Simulation summary

We ran HSE06 on Pb2ScNbO6 [R3] and found that its formation energy is -2.34 eV per atom.

When Lu3Al3Ti2O12 [Ia-3d] is calculated with r2SCAN, the bulk modulus is 182 GPa.